Calculated properties

gas-phase reaction W(OH)2⁻ → W(OH)⁻ + OH / ωB97M-V//ωB97X-D3(BJ) (remark: not checked against measurements) / dissociation energy at 0 K: 4.97 eV